When aluminum incorporated on the strontium sublattice in Aurivillius-phase SrBi2Ta2O9 (Cmc2_1) (μ_i = μ_i(pure element) for every species) is calculated with rev-vdW-DF2 with HSE06 band edges (remark: not checked against measurements), the ΔH_f (E_F = E_VBM + E_g/2) is 1.99 eV and the equilibrium charge state for a mid-gap Fermi level is 1 e.

When Pt on Cd's site in zinc-blende CdS (F-43m) (with the pure elements as reservoirs) is calculated with r2SCAN with HSE06 band edges (remark: not checked against measurements), the ΔH_f (E_F = E_VBM + E_g/2) is 2.94 eV and the equilibrium charge state for a mid-gap Fermi level is 0.00 e.

We ran rev-vdW-DF2 with HSE06 band edges on Nb on In's site in InAlP2 (P-4m2) (with the pure elements as reservoirs) (remark: not checked against measurements) and found that its ΔH_f (E_F = E_VBM + E_g/2) is 1.35 eV and its equilibrium charge state for a mid-gap Fermi level is 0.00 e.

When gold at an interstitial site in ordered GeSe0.75S0.25 (P-1) (chemically ordered alloy, elemental reservoirs (Δμ_i = 0 for all species)) is calculated with rev-vdW-DF2 with HSE06 band edges (remark: a lower state may be missing; not checked against measurements), the ΔH_f (E_F = E_VBM + E_g/2) is 1.45 eV and the equilibrium charge state for a mid-gap Fermi level is 1 e.

We ran r2SCAN+rVV10 with HSE06 band edges on K on Al's site in Al4Sb3As (P-43m) (an ordered alloy, with the pure elements as reservoirs) (remark: not converged with the cell's size; not checked against measurements) and found that its ΔH_f (E_F = E_VBM + E_g/2) is 2.36 eV and its equilibrium charge state for a mid-gap Fermi level is -1 e.

When silver at an interstitial site in rutile GeO2 (μ_i = μ_i(pure element) for every species) is calculated with r2SCAN with HSE06 band edges (remark: a lower state may be missing; not checked against measurements), the ΔH_f (E_F = E_VBM + E_g/2) is 6.64 eV and the equilibrium charge state for a mid-gap Fermi level is 1 e.

When gadolinium incorporated on the lead sublattice in rock-salt PbS (μ_i = μ_i(pure element) for every species) is calculated with rev-vdW-DF2 with HSE06 band edges (remark: the guest's 4f shell is frozen; not checked against measurements), the ΔH_f (E_F = E_VBM + E_g/2) is -3.79 eV and the equilibrium charge state for a mid-gap Fermi level is 1 e.

When fluorine at an interstitial site in zircon-type ZrSiO4 (μ_i = μ_i(pure element) for every species) is calculated with hybrid DFT (HSE06) (remark: a lower state may be missing; not checked against measurements), the ΔH_f (E_F = E_VBM + E_g/2) is 0.19 eV, the equilibrium charge state for a mid-gap Fermi level is -1 e and the defect formation energy at the valence band maximum (q = -1) is 3.42 eV.

We ran hybrid DFT (HSE06) on iridium incorporated on the strontium sublattice in cubic perovskite SrTiO3 (μ_i = μ_i(pure element) for every species) (remark: a hybrid suits this metal reservoir poorly; not checked against measurements) and found that its ΔH_f (E_F = E_VBM + E_g/2) is 7.42 eV, its equilibrium charge state for a mid-gap Fermi level is 1 e, its defect formation energy at the valence band maximum (q = +4) is 2.30 eV, its defect formation energy at the valence band maximum (q = +3) is 3.12 eV, its defect formation energy at the valence band maximum (q = +2) is 4.24 eV and its defect formation energy at the valence band maximum (q = +1) is 5.76 eV.

When gold at an interstitial site in clausthalite (PbSe) (μ_i = μ_i(pure element) for every species) is calculated with rev-vdW-DF2 with HSE06 band edges (remark: a lower state may be missing; not checked against measurements), the ΔH_f (E_F = E_VBM + E_g/2) is 1.45 eV and the equilibrium charge state for a mid-gap Fermi level is 1 e.

When Ge on Te's site in BiSbTe3 (P2/m) (an ordered alloy, on the 2n site with 1 Sb + 2 Bi neighbours at a mean 3.04 Å, with the pure elements as reservoirs) is calculated with r2SCAN+rVV10 with HSE06 band edges (remark: an unsure finite-size correction; not checked against measurements), the ΔH_f (E_F = E_VBM + E_g/2) is 1.43 eV and the equilibrium charge state for a mid-gap Fermi level is -2 e.

When silicon at an interstitial site in inverse spinel Zn2SnO4 (P4_122) (μ_i = μ_i(pure element) for every species) is calculated with rev-vdW-DF2 with HSE06 band edges (remark: a lower state may be missing; the guest may have taken a host atom's site; an unsure finite-size correction; not checked against measurements), the ΔH_f (E_F = E_VBM + E_g/2) is -3.68 eV and the equilibrium charge state for a mid-gap Fermi level is 4 e.